Simulation summary

We ran GGA-PBEsol on ordered Mg0.2Hg0.8S0.2Te0.8 [I-4m2, no. 119] (under 1.5 GPa pressure) and found that its average volume per atom is 31.3 Å3/atom.
We ran r²SCAN+D3(BJ) on Nb2Ru [P-3m1, no. 164] (under 4 GPa pressure) and found that its average volume per atom is 15.9 Å3/atom.
When Sr2Au3Sn [R-3m, no. 166] is calculated with vdW-DF2, the average volume per atom is 27.9 Å3/atom.
When Ge6SiC [R3m, no. 160] (ε_[0001] = -0.5%, uniaxial) is calculated with HISS, the average volume per atom is 19.2 Å3/atom.